With DFT (LDA), we obtain for fcc cobalt a bulk modulus B_0 of 274 GPa. When it is measured, the bulk modulus is 187 GPa (fcc). With MEAM (force field), we obtain for fcc copper a bulk modulus B_0 of 142 GPa. Experimentally, Cu (Fm-3m) has a bulk modulus of 133 GPa (298 K). Calculations on L12 Au3Li with SevenNet-l3i5 (machine-learned potential) yield a bulk modulus B_0 of 98 GPa. Calculations on ordered W0.5Mo0.5O2 (P-421m, no. 113) with MACE-MPA-0 (machine-learned potential) (remark: doubtful: it relaxed to a cell whose proportions differ from the given one's by over 8%) yield a bulk modulus B_0 of 207 GPa. Calculations on ordered Hg0.5Zn0.5Se (P3m1, no. 156) with MACE-MPA-0 (machine-learned potential) yield a bulk modulus B_0 of 46 GPa. Calculations on ordered Sc0.6Al0.4N (C2/m, no. 12) with MACE-MPA-0 (machine-learned potential) yield a bulk modulus B_0 of 216 GPa. Calculations on ordered ZnSe0.75S0.25 (Pm-3m, no. 221) with optB88-vdW yield a bulk modulus B_0 of 75 GPa. Calculations on BiSbTe3 (P21/m) with PET-OMAD-S+D3(BJ) (machine-learned potential) yield a bulk modulus B_0 of 45 GPa. Calculations on beta-tungsten disilicide with DFT (LDA) yield a bulk modulus B_0 of 246 GPa. When WSi2 (I4/mmm) is measured, the bulk modulus is 222 GPa. With PET-MAD-S 1.6 (machine-learned potential), we obtain for CdGeN2 (R3m) a bulk modulus B_0 of 127 GPa. With MACE-MPA-0 (machine-learned potential), we obtain for Co8CN (Fm-3m, no. 225) a bulk modulus B_0 of 200 GPa. With SevenNet-0 (machine-learned potential), we obtain for Al3Rh2Mn3 (P-6m2, no. 187) a bulk modulus B_0 of 138 GPa. With MACE-MPA-0+D3(BJ) (machine-learned potential), we obtain for CdZn2Al2O6 (R3m) a bulk modulus B_0 of 158 GPa. With MACE-MPA-0 (machine-learned potential), we obtain for Fe3NiB4 (Imm2) a bulk modulus B_0 of 241 GPa. With MACE-MPA-0+D3(BJ) (machine-learned potential), we obtain for BaAl2ZrO6 (P4/mmm) a bulk modulus B_0 of 183 GPa. With DFT (LDA), we obtain for Ca3AsI3 perovskite a bulk modulus B_0 of 37 GPa. With DFT-PBE, we obtain for LiInTe2 (P-4m2) a bulk modulus B_0 of 25 GPa. Calculations on ordered Ge0.9Sn0.1 (R3m, no. 160) with GFN1-xTB (tight binding) yield a bulk modulus B_0 of 67 GPa. Calculations on ordered Sc0.75Al0.25N (P4/mmm, no. 123) with DFT (r2SCAN) yield a bulk modulus B_0 of 218 GPa. With MACE-MPA-0 (machine-learned potential), we obtain for AlCuTa (Cmmm, no. 65) a bulk modulus B_0 of 147 GPa. With SevenNet-0 (machine-learned potential), we obtain for Pb3CdSn2Te6 (Cmmm) a bulk modulus B_0 of 37 GPa. With SevenNet-0 (machine-learned potential), we obtain for AlInO3 (Pm-3m, no. 221) a bulk modulus B_0 of 188 GPa. With MACE-MPA-0 (machine-learned potential), we obtain for YNbO4 (yttrium niobate) (Cmmm, no. 65) a bulk modulus B_0 of 161 GPa. With DFT-PBEsol, we obtain for V2RbO5 (Pmmn, no. 59) a bulk modulus B_0 of 43 GPa.